acidic Si–O hydrolysis (cluster: SiF3-OSiH3, model for: SiO2, etchant: aq. H3O⁺), 2 additional explicit water molecules, 1 M etchant, associative mechanism by LC-ωPBE-D3(BJ)/SMD//B3LYP-D4 (remark: this method missed its lab check; probably too high, as the hydronium must stay beside the bond) -> overall free-energy barrier ΔG‡ (25 °C, largest climb from the reactants or any earlier minimum) 67.0 kJ/mol, log10 of the per-bond transition state theory rate in s⁻¹ at 25 °C in 1 M etchant 1.1
the aqueous cleavage of the Si-O bond of Si(OH)3-OGe(OH)3 (a cluster model of SiGe's oxide) by H2PO4⁻, 3 further explicit waters, etchant at 1 mol/L, associative path by LC-ωPBE-D3(BJ)/SMD//B3LYP-D4 (remark: this method missed its lab check) -> overall free-energy barrier ΔG‡ (25 °C, largest climb from the reactants or any earlier minimum) 60.1 kJ/mol, log10 of the per-bond transition state theory rate in s⁻¹ at 25 °C in 1 M etchant 2.3
Si-C bond scission of SiF3-CH2Cl by water in aqueous solution (cluster model of an as-made or plasma-exposed low-k film), neat H₂O, associative path, 3 added explicit H₂O by ωB97M-V/C-PCM//B3LYP-D4 (remark: this method missed its lab check) -> overall free-energy barrier ΔG‡ (25 °C, largest climb from the reactants or any earlier minimum) 140.3 kJ/mol, lg(k/s⁻¹) per bond from Eyring theory in pure H2O at 25 °C -11.8
breaking of the Si-O bond of Si(NH2)(OH)2-OSiH3 by HF together with HCl in water (silicon oxynitride cluster model), associative mechanism, 3 additional explicit waters, preformed etchant complex at 1 mol/L by ωB97M-V/C-PCM//B3LYP-D4 (remark: this method missed its lab check; probably overstates the barrier, as another protonated group would leave first) -> overall free-energy barrier ΔG‡ (25 °C, largest climb from the reactants or any earlier minimum) 31.1 kJ/mol, common logarithm of the transition-state theory (TST) rate per bond per second with 1 molar pre-associated etchant at 25 °C 7.3
aq. HO2⁻ oxidation of SiH2(GeH3)-GeH3 (Si-Ge bond, cluster model for SiGe), 4 extra explicit H2O, [etchant] = 1 M, multistep oxidation pathway by r2SCAN-D4/SMD//B3LYP-D4 (remark: this method missed its lab check; ωB97M-V's barriers for Ge and SiGe are far above those from measured etch rates) -> overall free-energy barrier ΔG‡ (25 °C, largest climb from the reactants or any earlier minimum) 37.4 kJ/mol, log10 of the per-bond transition state theory rate in s⁻¹ at 25 °C in 1 M etchant 6.2
rupture of the silicon–oxygen bond of the low-k organosilicate model compound Si(OSiH3)(CH3)2-OSiH3 by the combined action of H3PO4 and H3O⁺ in an aqueous medium, associative mechanism, 3 additional explicit waters, preformed etchant complex at 1 mol/L by LC-ωPBE-D3(BJ)/SMD//B3LYP-D4 (remark: this method missed its lab check) -> overall free-energy barrier ΔG‡ (25 °C, largest climb from the reactants or any earlier minimum) 79.5 kJ/mol, common logarithm of the transition-state theory (TST) rate per bond per second with 1 molar pre-associated etchant at 25 °C -1.1
breaking of the Si-O bond in a cluster model of SiO2, Si(OH)2F-OSi(OH)3, on reaction with H3PO4 in the aqueous phase, no additional explicit waters, 1 M etchant, associative pathway by PBE0-D3(BJ)/SMD//B3LYP-D4 (remark: this method missed its lab check) -> overall free-energy barrier ΔG‡ (25 °C, largest climb from the reactants or any earlier minimum) 61.8 kJ/mol, log10 of the per-bond transition state theory rate in s⁻¹ at 25 °C in 1 M etchant 2.0
aq. HO2⁻ oxidation of Ge(SiH3)F2-SiH3 (Ge-Si bond, cluster model for SiGe), 3 further explicit waters, etchant at 1 mol/L, a second alternative to the lowest path found, multistep oxidation by ωB97M-V/SMD//B3LYP-D4 (remark: this method missed its lab check; rough, as a constrained structure stands in for a saddle; ωB97M-V's barriers for Ge and SiGe are far above those from measured etch rates) -> overall free-energy barrier ΔG‡ (25 °C, largest climb from the reactants or any earlier minimum) 61.2 kJ/mol